{"formula": "LaBi", "sg": "Fm-3m", "xc": "r²SCAN+rVV10", "density [g/cm³]": 7.94, "formation energy ΔEcp relative to the most competing phases [meV atom⁻¹]": -253, "cohesive energy (E_coh) [eV per atom]": 4.69, "DOS at EF [per eV per atom]": 0.08}
{"formula": "Re2BeAl", "sg": "No. 99", "xc": "PBEsol with the coupling to phonons", "electronic specific heat coefficient γ [mJ/(mol K²)]": 4.71}
{"formula": "KNb4O6", "sg": "No. 123", "xc": "r2SCAN", "calculated energy gap [eV]": 0.00}
{"formula": "Ba2NBr", "sg": "No. 166", "xc": "r²SCAN+rVV10", "calculated energy gap [eV]": 1.22}
{"formula": "Na3AlF6", "sg": "Pa-3", "case": "no spin", "xc": "r²SCAN+rVV10", "density [g/cm³]": 2.57, "cohesive energy (E_coh) [eV per atom]": 4.60, "lab value": "Na3AlF6 (α, cryolite, P21/c): density = 2.97 g/cm³"}
{"formula": "SrIn3", "sg": "No. 221", "xc": "r²SCAN, from the optical spectrum", "intraband plasma energy ħω_p [eV]": 6.91}
{"formula": "La2CoGaO6", "sg": "P4/m", "xc": "r²SCAN+U", "net magnetic moment μ [μB per atom]": 0.00}
{"formula": "SnSi4", "sg": "Pnma", "xc": "HSE06+D3", "calculated min. direct gap [eV]": 0.85, "density [g/cm³]": 3.50, "formation energy ΔEcp relative to the most competing phases [meV atom⁻¹]": 82}
{"formula": "NaIrS2", "sg": "Fd-3m", "xc": "r²SCAN+rVV10", "static k value": 11.2}
{"formula": "Na2TlSbS3", "sg": "P213", "xc": "r²SCAN+rVV10", "net magnetic moment μ [μB per atom]": 0.00}
{"formula": "Mo2AlB", "sg": "No. 194", "xc": "isotropic Eliashberg theory in PBEsol", "isotropic Migdal–Eliashberg critical temperature [K]": 0.2}
{"formula": "Lu(SeO3)F", "sg": "P21/m", "xc": "r²SCAN+rVV10", "net magnetic moment μ [μB per atom]": 0.00}
{"formula": "SbNTeO7", "sg": "C2", "xc": "r2SCAN", "formation energy from the elements [eV per atom]": -0.84}
{"formula": "sodium alanate(101) slab", "sg": "No. 88", "xc": "r2SCAN", "γ_surf [J m⁻²]": 0.24}
{"formula": "SrAcClF4", "sg": "No. 160", "xc": "r²SCAN+rVV10", "formation energy from the elements [eV per atom]": -4.15}
{"formula": "NaZn2ScO4", "sg": "No. 166", "case": "temperature: 300, carriers: electrons, doping: 19", "xc": "r²SCAN's bands with HSE06's correction to the gap (without spin-orbit coupling)", "calculated electronic band gap of the bands employed [eV]": 3.75}
{"formula": "ZrNCl", "sg": "R-3m", "xc": "r²SCAN+rVV10", "electron DOS mass [mₑ]": 2.94, "effective electron mass mn* in the direction of lowest mass [mₑ]": 0.54, "CB to CB+1 separation ΔE at the CBM k-point [eV]": 1.14, "DOS effective mass md* for holes [mₑ]": 1.04, "lowest hole effective mass in any crystal direction [mₑ]": 1.00, "hole effective mass in the heaviest direction [mₑ]": 1.17}
{"formula": "PtAlGe", "sg": "No. 62", "xc": "PBEsol", "cell volume per atom [Å³/atom]": 17.3}
{"formula": "LuTe", "sg": "P63/mmc", "xc": "r²SCAN+rVV10, from the optical spectrum", "intraband plasma energy ħω_p [eV]": 3.67}
{"formula": "SrCa8P", "sg": "No. 164", "xc": "PBEsol", "formation energy from the elements [eV per atom]": -0.24}
{"formula": "Ba3Cd2As4", "sg": "C2/m", "xc": "HSE06", "calculated energy gap [eV]": 0.00}
{"formula": "CaGaSi", "sg": "No. 187", "xc": "PBEsol", "formation energy from the elements [eV per atom]": -0.49}
{"formula": "OsBe2", "sg": "No. 227", "xc": "PBEsol", "formation energy from the elements [eV per atom]": -0.26}
{"formula": "ordered W0.75Mo0.25SeS", "sg": "No. 187", "xc": "HSE06", "calculated energy gap [eV]": 1.21}